First-principles data

clean Cu(111) surface, H2O adsorbed on a full inhibitor layer of 1-hexyne (bound by BuCCH → C6H9* + ½ H2; 6.1 per nm²), 1.48 nm² surface unit cell, gas-phase pressure of 10 Pa by transition-state theory on r2SCAN+rVV10 (remark: this method missed its lab check on layers' densities and losses; includes a rearrangement of the surface) → log10 θeq of the intact molecule at 250 °C, neglecting reactions -10.2